First-principles data

With a mean-field microkinetic model on r2SCAN+rVV10//rev-vdW-DF2 (worse than guessing on published processes), we obtain for thermal ALD of Al3Ti on Al-terminated Al3Ti(110) from TiI4, then Al(CH3)3, then H2 (doses: 10 Pa for 2 s then 100 Pa for 10 s then 100 Pa for 10 s, with 5 s purges) (remark: this model missed its lab check; saturation is unsure, as dense layers rebuild the surface; the cycles deposit an excess of the co-reactant's metal, with solid C favoured; the amount may depend on the film's assumed reach; the co-reactant alone keeps depositing its own metal) a net Al growth per cycle (400 °C) of 27 atoms/nm² and a net Ti growth per cycle (400 °C) of 0.00 atoms/nm².
With a mean-field microkinetic model on optB88-vdW//rev-vdW-DF2 (worse than guessing on published processes), we obtain for thermal ALD of CoAl on Al/Co-terminated CoAl(110) using sequential pulses of CpCo(CO)2, AlCl3 and H2 (doses: 10 Pa for 2 s then 100 Pa for 10 s then 100 Pa for 10 s, with 5 s purges) (remark: this model missed its lab check; the model has no sink for the precursor's carbon, so any that stays limits growth; no growth of CoAl; that may be false, as this functional puts deposition too far uphill) a net Al growth per cycle (200 °C) of 0.00 atoms/nm², a net Co growth per cycle (200 °C) of 0.00 atoms/nm², a net Al growth per cycle (300 °C) of 0.00 atoms/nm² and a net Co growth per cycle (300 °C) of 0.00 atoms/nm².
With a mean-field microkinetic model on RPBE//rev-vdW-DF2 (worse than guessing on published processes), we obtain for thermal ALD of CuAl2 on Al-terminated θ-CuAl2(001) from Cu(P(CH3)3)(acac), then Al(CH3)3 (doses: 10 Pa for 2 s then 100 Pa for 10 s, with 5 s purges, acac: acetylacetonate) (remark: this model missed its lab check; the precursor already loosens a ligand as it lands; the model has no sink for the precursor's carbon, so any that stays limits growth; saturation is unsure, as dense layers rebuild the surface; the cycles deposit an excess of the co-reactant's metal, with solid Al2O3 favoured; the co-reactant alone keeps depositing its own metal) a net Al growth per cycle (400 °C) of 2.2 atoms/nm² and a net Cu growth per cycle (400 °C) of 0.0050 atoms/nm².
Calculations on RuAl growth by thermal ALD on the aluminum-terminated (100) surface of RuAl with RuF5 as the first precursor and AlH3(N(CH3)3) as the second (doses: 10 Pa for 2 s then 100 Pa for 10 s, with 5 s purges) with a mean-field microkinetic model on optB88-vdW//rev-vdW-DF2 (worse than guessing on published processes) (remark: this model missed its lab check; some by-products' volatility is assumed; saturation is unsure, as dense layers rebuild the surface; no growth of RuAl, with solid AlF3 favoured; that may be false, as this functional puts deposition too far uphill; the co-reactant alone keeps depositing its own metal) yield a net Al growth per cycle (200 °C) of 0.00 atoms/nm² and a net Ru growth per cycle (200 °C) of 0.00 atoms/nm².
Calculations on thermal ALD of TiAl on Al-terminated γ-TiAl(110) from Ti(N(CH3)2)2Cl2, then Al(CH3)3, then H2 (doses: 10 Pa for 2 s then 100 Pa for 10 s then 100 Pa for 10 s, with 5 s purges) with a mean-field microkinetic model on rev-vdW-DF2 (worse than guessing on published processes) (remark: this model missed its lab check; growth from the precursor alone may be false; the model has no sink for the precursor's carbon, so any that stays limits growth; saturation is unsure, as dense layers rebuild the surface; no growth of TiAl, with solid TiC favoured; that may be false, as this functional puts deposition too far uphill; not yet steady) yield a net Al growth per cycle (300 °C) of 0.031 atoms/nm² and a net Ti growth per cycle (300 °C) of 0.00 atoms/nm².
With a mean-field microkinetic model on r2SCAN+rVV10//rev-vdW-DF2 (worse than guessing on published processes), we obtain for thermal ALD of Al3Sc on Al/Sc-terminated Al3Sc(111) from Sc(MeCp)3, then AlI3, then H2 (doses: 10 Pa for 2 s then 100 Pa for 10 s then 100 Pa for 10 s, with 5 s purges) (remark: this model missed its lab check; growth from the precursor alone may be false; the precursor already loosens a ligand as it lands; the model has no sink for the precursor's carbon, so any that stays limits growth; no growth of Al3Sc, with solid C favoured; that may be false, as this functional puts deposition too far uphill; not yet steady) a net Al growth per cycle (300 °C) of -0.018 atoms/nm² and a net Sc growth per cycle (300 °C) of -0.0062 atoms/nm².
Calculations on thermal ALD of Al3Ta on Al-terminated Al3Ta(110) from Ta((CH3)3CN)(N(CH3)2)3, then AlH3(N(CH3)3) (doses: 10 Pa for 2 s then 100 Pa for 10 s, with 5 s purges) with a mean-field microkinetic model on RPBE//rev-vdW-DF2 (worse than guessing on published processes) (remark: this model missed its lab check; growth from the precursor alone may be false; the model has no sink for the precursor's carbon, so any that stays limits growth; some by-products' volatility is assumed; saturation is unsure, as dense layers rebuild the surface; the cycles deposit an excess of the co-reactant's metal; the co-reactant alone keeps depositing its own metal) yield a net Al growth per cycle (200 °C) of 100 atoms/nm², a net Ta growth per cycle (200 °C) of 0.00 atoms/nm², a net Al growth per cycle (300 °C) of 3500 atoms/nm², a net Ta growth per cycle (300 °C) of 0.00 atoms/nm², a net Al growth per cycle (400 °C) of 24000 atoms/nm² and a net Ta growth per cycle (400 °C) of 0.00 atoms/nm².
Calculations on thermal ALD of RhAl on Al/Rh-terminated RhAl(110) from [RhCl(PF3)2]2, then Al(CH3CH(CH2)CH3)3 (doses: 10 Pa for 2 s then 100 Pa for 10 s, with 5 s purges) with a mean-field microkinetic model on optB88-vdW//rev-vdW-DF2 (worse than guessing on published processes) (remark: this model missed its lab check; growth from the precursor alone may be false; saturation is unsure, as dense layers rebuild the surface; self-limited growth, with solid C favoured; the cycles swing, perhaps falsely, and their mean is taken) yield a net Al growth per cycle (100 °C) of 1.1 atoms/nm² and a net Rh growth per cycle (100 °C) of 1.1 atoms/nm².
With a mean-field microkinetic model on optB88-vdW//rev-vdW-DF2 (worse than guessing on published processes), we obtain for the thermal NiAl ALD sequence Ni(CH2CHCH2)2/purge/Al(CH3CH(CH2)CH3)3/purge on Al/Ni-terminated NiAl(110) (doses: 10 Pa for 2 s then 100 Pa for 10 s, with 5 s purges) (remark: this model missed its lab check; growth from the precursor alone may be false; the model has no sink for the precursor's carbon, so any that stays limits growth; the cycles deposit an excess of the co-reactant's metal, off the film's composition, with solid C favoured; the co-reactant alone keeps depositing its own metal; the cycles swing, perhaps falsely, and their mean is taken) a net Al growth per cycle (400 °C) of 31 atoms/nm² and a net Ni growth per cycle (400 °C) of 0.44 atoms/nm².